First-principles data

bare TiN(100), reaction Zr(NMe2)4 → C8H23N4Zr* + H* (by C-H scission, on the surface's metal atoms; Zr(NMe2)4 = tetrakis(dimethylamido)zirconium) at a full inhibitor layer of butanethiol (bound by BuSH → C4H9S* + ½ H2; 5.6 per nm²), 1.78 nm² cell, gas at 10 Pa
functional: transition-state theory on optB88-vdW//r2SCAN+rVV10
remark: not checked against measurements; from a constrained structure, not a true saddle; the final products' energy is unknown; the inhibitors move aside, over an unknown barrier; the reference layer relaxed to a lower form; with estimated vibrations
log10 of the net rate per site in s⁻¹, ignoring competing reactions (150 °C): -58.2
log10 of the net rate per site in s⁻¹, ignoring competing reactions (250 °C): -48.5
log10 of the net rate per site in s⁻¹, ignoring competing reactions (350 °C): -41.9

amorphous TiO2 with 4.1 OH/nm², reaction O-H* + Ti(NMe2)4 → O-Ti(NMe2)3* + HNMe2 (Ti(NMe2)4 = tetrakis(dimethylamido)titanium) at a full inhibitor layer of butanethiol (bound by BuSH + OH* → C4H9S* + H2O; 2.7 per nm²), 1.46 nm² cell, gas at 10 Pa
functional: transition-state theory on optB88-vdW//r2SCAN+rVV10
remark: not checked against measurements; a lower path may exist; a surface atom is drawn up, over an unknown barrier; from a constrained structure, not a true saddle; one patch of a glass that a learned potential made; the separated products may be too high; the top may be a constrained point on the way into the layer; with estimated vibrations
log10 of the net rate per site in s⁻¹, ignoring competing reactions (150 °C): -0.7
log10 of the net rate per site in s⁻¹, ignoring competing reactions (250 °C): -2.0
log10 of the net rate per site in s⁻¹, ignoring competing reactions (350 °C): -2.8

amorphous HfO2 with 6.7 OH/nm², reaction Hf(NMe2)4 → HfC8H24N4(H)* (in which the surface's O-H bond parts, with what it took from the surface in brackets; Hf(NMe2)4 = tetrakis(dimethylamido)hafnium) at a full inhibitor layer of CF3COOH (bound by CF3COOH + OH* → C2O2F3* + H2O; 4.2 per nm²), less one molecule per cell,, 1.19 nm² cell, gas at 10 Pa
functional: transition-state theory on ωB97M-V//r2SCAN+rVV10
remark: not checked against measurements; from a constrained structure, not a true saddle; one patch of a glass that a learned potential made; the product can fall back, so it assumes a further step that takes 1 s; with estimated vibrations
log10 of the net rate per site in s⁻¹, ignoring competing reactions (150 °C): -6.9
log10 of the net rate per site in s⁻¹, ignoring competing reactions (250 °C): -9.6
log10 of the net rate per site in s⁻¹, ignoring competing reactions (350 °C): -11.4

bare Mo(110), reaction Mo(C6H6)2 → C12H11Mo* + H* (by C-H scission) at a full inhibitor layer of acetic acid (bound by AcOH → C2H3O* + O* + ½ H2; 3.9 per nm²), less one molecule per cell,, 1.54 nm² cell, gas at 10 Pa
functional: transition-state theory on r2SCAN+rVV10
remark: not checked against measurements; a spectator ligand has slipped on or left its metal; a structure isn't fully relaxed; an unconfirmed saddle; assumes that the H is carried off; the inhibitors move aside, over an unknown barrier; with estimated vibrations
log10 of the net rate per site in s⁻¹, ignoring competing reactions (150 °C): 4.2
log10 of the net rate per site in s⁻¹, ignoring competing reactions (250 °C): 4.2
log10 of the net rate per site in s⁻¹, ignoring competing reactions (350 °C): 4.1

H/Si(100)-(2×1) at one H per dimer atom, reaction Si-H* + Mo(MeCp)(CO)2(NO) → Si-Mo(CO)2(NO)* + MeCpH (Mo(MeCp)(CO)2(NO) = dicarbonyl(methylcyclopentadienyl)(nitrosyl)molybdenum), 1.18 nm² cell, gas at 10 Pa
functional: transition-state theory on rev-vdW-DF2//r2SCAN+rVV10
remark: this method missed its lab check on sticking probabilities; with estimated vibrations
log10 of the net rate per site in s⁻¹, ignoring competing reactions (150 °C): -19.7
log10 of the net rate per site in s⁻¹, ignoring competing reactions (250 °C): -16.1
log10 of the net rate per site in s⁻¹, ignoring competing reactions (350 °C): -13.7
log10 of the net rate per site in s⁻¹, ignoring competing reactions (450 °C): -11.9

β-Si3N4(0001) with 6.0 OH and 6.0 NH per nm², carrying the product of O-H* + MoF6 → O-MoF5* + HF, reaction MoF5* + H2 → MoHF4* + HF, 1.50 nm² cell, gas at 10 Pa
functional: transition-state theory on r2SCAN+rVV10
remark: not checked against measurements; the slab has a lower form
log10 of the net rate per site in s⁻¹, ignoring competing reactions (150 °C): -14.1
log10 of the net rate per site in s⁻¹, ignoring competing reactions (250 °C): -11.0
log10 of the net rate per site in s⁻¹, ignoring competing reactions (350 °C): -8.8
log10 of the net rate per site in s⁻¹, ignoring competing reactions (450 °C): -7.3

bare tungsten(110), reaction [C4H12NSi]* + Mo(NMe2)4 → NMe2* + [C4H12NSi]Mo(NMe2)3* (Mo(NMe2)4 = tetrakis(dimethylamido)molybdenum) at a full inhibitor layer of bis(dimethylamino)dimethylsilane (bound by SiMe2(NMe2)2 → SiC4H12N* + C2H6N*; 1.3 per nm²), 1.48 nm² cell, gas at 10 Pa
functional: transition-state theory on r2SCAN+rVV10
remark: not checked against measurements; from a constrained structure, not a true saddle; the final products' energy is unknown; with estimated vibrations
log10 of the net rate per site in s⁻¹, ignoring competing reactions (150 °C): -43.4
log10 of the net rate per site in s⁻¹, ignoring competing reactions (250 °C): -36.3
log10 of the net rate per site in s⁻¹, ignoring competing reactions (350 °C): -31.4

bare ruthenium(0001), reaction Ru(dmbd)(CO)3 → C9H9O3Ru* + H* (by C-H scission; Ru(dmbd)(CO)3 = tricarbonyl(2,3-dimethylbutadiene)ruthenium) at a full inhibitor layer of butanethiol (bound by BuSH → C4H9S* + ½ H2; 5.7 per nm²), 1.57 nm² cell, gas at 10 Pa
functional: transition-state theory on r2SCAN+rVV10
remark: not checked against measurements; a structure isn't fully relaxed; from a constrained structure, not a true saddle; the final products' energy is unknown; with estimated vibrations
log10 of the net rate per site in s⁻¹, ignoring competing reactions (150 °C): -78.9
log10 of the net rate per site in s⁻¹, ignoring competing reactions (250 °C): -64.3
log10 of the net rate per site in s⁻¹, ignoring competing reactions (350 °C): -54.4